According to PBE+D3(BJ), BaAl4 (space group No. 139) (external pressure of 4 GPa) has an electronic density of states near the Fermi level (within about 0.2 eV) of 0.229 states/eV per atom. According to GGA-PBEsol, InAl (space group No. 65) has an electronic density of states near the Fermi level (within about 0.2 eV) of 0.465 states/eV per atom and a mean Fermi speed of 14.45 10⁵ m/s. According to r2SCAN+D3(BJ), CuSe (space group No. 59) has an electronic density of states near the Fermi level (within about 0.2 eV) of 0.442 states/eV per atom and a mean Fermi speed of 5.272 10⁵ m/s. According to r²SCAN, Ta3NbC4 (space group C2/m) (-0.8% uniaxial strain along [010]) has an electronic density of states near the Fermi level (within about 0.2 eV) of 0.326 states/eV per atom, a strain energy per atom of 1.222 meV/atom and a stress along the uniaxial loading direction (positive for tension) of -4.293 GPa.